Computed values

We ran PET-MAD-S 1.6+D3(BJ) (machine-learned potential) on calcium mercury zinc sulfide (Ca2HgZnS4) (space group #160) and found that its shear modulus (Hill average) is 5.61 GPa, its Young's modulus (Hill average) is 16.22 GPa, its elastic constant C11 is 65.24 GPa, its elastic constant C12 is 39.03 GPa, its elastic constant C13 is 38.09 GPa and its elastic constant C33 is 94.40 GPa. We ran SevenNet-l3i5 (machine-learned potential) on zirconium lead oxide (ZrPbO4) (space group #65) and found that its shear modulus (Hill average) is 60.69 GPa, its Young's modulus (Hill average) is 160.8 GPa, its Poisson's ratio (Hill average) is 0.325, its longitudinal speed of sound in a polycrystal is 5.709 km/s, its transverse speed of sound in a polycrystal is 2.908 km/s and its elastic Debye temperature is 402.8 K. We ran PET-OMAD-S (machine-learned potential) on CdZn3Se2STe (space group #8) and found that its shear modulus (Hill average) is 23.18 GPa, its Young's modulus (Hill average) is 61.33 GPa, its Poisson's ratio (Hill average) is 0.323, its longitudinal speed of sound in a polycrystal is 4.068 km/s, its transverse speed of sound in a polycrystal is 2.080 km/s and its elastic Debye temperature is 239.6 K. We ran r²SCAN on In4N3P (space group #8) and found that its shear modulus (Hill average) is 43.81 GPa, its Young's modulus (Hill average) is 115.9 GPa, its Poisson's ratio (Hill average) is 0.323, its Vickers hardness (empirical estimate) is 6.616 GPa, its longitudinal speed of sound in a polycrystal is 5.205 km/s and its transverse speed of sound in a polycrystal is 2.662 km/s. When BeGeSb2 (space group #122) is calculated with r²SCAN, the shear modulus (Hill average) is 41.23 GPa, the Young's modulus (Hill average) is 100.1 GPa, the elastic constant C11 is 98.84 GPa, the elastic constant C12 is 39.20 GPa and the elastic constant C13 is 37.00 GPa. When HfPtGa intermetallic (space group #194) is calculated with MACE-MPA-0 (machine-learned potential), the shear modulus (Hill average) is 54.44 GPa, the Young's modulus (Hill average) is 146.3 GPa, the elastic constant C11 is 297.0 GPa, the elastic constant C12 is 163.9 GPa, the elastic constant C13 is 97.51 GPa and the elastic constant C33 is 177.0 GPa. When Al4PAs2Sb (space group #115) is calculated with PET-OMAD-S (machine-learned potential), the shear modulus (Hill average) is 33.91 GPa, the Young's modulus (Hill average) is 86.70 GPa, the elastic constant C11 is 113.4 GPa, the elastic constant C12 is 31.26 GPa, the elastic constant C13 is 50.19 GPa and the elastic constant C33 is 96.90 GPa. We ran rVV10 on RhClIBr (space group #5) and found that its shear modulus (Hill average) is 10.65 GPa, its Young's modulus (Hill average) is 27.81 GPa, its highest zone-centre vibration of the computed cell is 269.7 cm⁻¹, its energy of mixing from RhClI2 and RhClBr2 in the C2/m structure is 4.523 meV/atom and its Poisson's ratio (Hill average) is 0.305. We ran PET-OMat-S (machine-learned potential) on Sc3Hf2ZrNi6 intermetallic (space group #12) and found that its shear modulus (Hill average) is 38.21 GPa, its Young's modulus (Hill average) is 103.9 GPa, its highest zone-centre vibration of the computed cell is 230.5 cm⁻¹, its Poisson's ratio (Hill average) is 0.360, its longitudinal speed of sound in a polycrystal is 4.646 km/s and its transverse speed of sound in a polycrystal is 2.173 km/s. We ran PET-OMat-S (machine-learned potential) on LaPt4Zn2 (space group I4/mmm) and found that its shear modulus (Hill average) is 30.23 GPa, its Young's modulus (Hill average) is 84.45 GPa, its elastic constant C11 is 183.9 GPa, its elastic constant C12 is 135.1 GPa, its elastic constant C13 is 93.73 GPa and its elastic constant C33 is 214.3 GPa. When BaHfAs2O8 (space group #12) is calculated with SevenNet-l3i5+D3(BJ) (machine-learned potential), the shear modulus (Hill average) is 31.56 GPa, the Young's modulus (Hill average) is 78.59 GPa, the Poisson's ratio (Hill average) is 0.245, the longitudinal speed of sound in a polycrystal is 4.275 km/s, the transverse speed of sound in a polycrystal is 2.484 km/s and the elastic Debye temperature is 325.2 K. When TiSi4C5 (space group #156) is calculated with PET-MAD-S 1.6 (machine-learned potential), the shear modulus (Hill average) is 126.9 GPa, the Young's modulus (Hill average) is 313.3 GPa, the elastic constant C11 is 416.0 GPa, the elastic constant C12 is 94.36 GPa, the elastic constant C13 is 78.26 GPa and the elastic constant C33 is 437.9 GPa. When Co4Mn3Fe intermetallic (space group #229) is calculated with PET-OMat-S (machine-learned potential), the shear modulus (Hill average) is 96.24 GPa, the Young's modulus (Hill average) is 237.2 GPa, the highest zone-centre vibration of the computed cell is 299.9 cm⁻¹, the energy of mixing from CoFe and CoMn in the Pm-3m structure is 0.426 meV/atom, the Poisson's ratio (Hill average) is 0.232 and the longitudinal speed of sound in a polycrystal is 5.824 km/s. When rubidium indium sulfide (RbInS2) (space group #140) is calculated with PET-OMAD-S (machine-learned potential), the shear modulus (Hill average) is 14.21 GPa, the Young's modulus (Hill average) is 35.56 GPa, the elastic constant C11 is 44.01 GPa, the elastic constant C12 is 8.91 GPa, the elastic constant C13 is 7.05 GPa and the elastic constant C33 is 90.06 GPa. When yttrium scandium sulfide (Y3ScS4) (space group #221) is calculated with PET-OMAD-S (machine-learned potential), the shear modulus (Hill average) is 43.52 GPa, the Young's modulus (Hill average) is 114.2 GPa, the highest zone-centre vibration of the computed cell is 321.3 cm⁻¹, the energy of mixing from ScS and YS in the Fm-3m structure is 26.21 meV/atom, the Poisson's ratio (Hill average) is 0.311 and the longitudinal speed of sound in a polycrystal is 5.845 km/s. When Sr2NiCu intermetallic (space group #38) is calculated with MACE-MPA-0 (machine-learned potential), the shear modulus (Hill average) is 16.95 GPa, the Young's modulus (Hill average) is 42.01 GPa, the Poisson's ratio (Hill average) is 0.239, the longitudinal speed of sound in a polycrystal is 3.326 km/s, the transverse speed of sound in a polycrystal is 1.947 km/s and the elastic Debye temperature is 212.6 K.